- Tl₃BiCl₆ (P2₁/c): r2SCAN clamped-ion permittivity ε∞ computed with the r2SCAN functional 4.13
- orthorhombic sodium perchlorate: r2SCAN clamped-ion permittivity ε∞ computed with the r2SCAN functional 2.17
- SrAs2O6 (P63/mcm): r2SCAN clamped-ion permittivity ε∞ computed with the r2SCAN functional 3.26
- beta-germanium nitride: r2SCAN clamped-ion permittivity ε∞ computed with the r2SCAN functional 4.77
- Li5Te2Br (P3m1): r2SCAN clamped-ion permittivity ε∞ computed with the r2SCAN functional 3.96
- SrCaCu₄S₄ (P3̄m1): r2SCAN clamped-ion permittivity ε∞ computed with the r2SCAN functional 7.46
- zinc thioaluminate (I4̄): r2SCAN clamped-ion permittivity ε∞ computed with the r2SCAN functional 4.74
- TlLaSe₂ (P6₃/mmc): r2SCAN clamped-ion permittivity ε∞ computed with the r2SCAN functional 7.08
- RbPaS₃ (Pm3̄m): r2SCAN clamped-ion permittivity ε∞ computed with the r2SCAN functional 7.22
- CuZn₂AlTe₄ (I4̄2m): r2SCAN clamped-ion permittivity ε∞ computed with the r2SCAN functional 8.23
- lithium orthoniobate (Pmn2₁): r2SCAN clamped-ion permittivity ε∞ computed with the r2SCAN functional 3.07
- beta-K2Te2 (P63/mmc): r2SCAN clamped-ion permittivity ε∞ computed with the r2SCAN functional 4.64
- Rb₂SeCl₆ (Fm3̄m): r2SCAN clamped-ion permittivity ε∞ computed with the r2SCAN functional 3.51
- CaTa2O6 (Pnma): r2SCAN clamped-ion permittivity ε∞ computed with the r2SCAN functional 4.56
- LaYV2O8 (I-4m2): r2SCAN clamped-ion permittivity ε∞ computed with the r2SCAN functional 3.95
- delafossite YCuO2 (R-3m): r2SCAN clamped-ion permittivity ε∞ computed with the r2SCAN functional 4.63